Calculations on In3GaSb4 [Pm-3m] with PBEsol (remark: doubtful: the cell and its end members may not have kept one structure) yield a mixing energy relative to InSb and GaSb in the Fm-3m structure of 20.50 meV/atom.